First-principles data

Compound, Space group, Method, Remark, Maximum zone-center phonon frequency (no LO-TO splitting) [1/cm]
tetragonal ZrRuPtSi₂, I4̄m2, PET-OMat-S (machine-learned potential), without LO-TO splitting, 532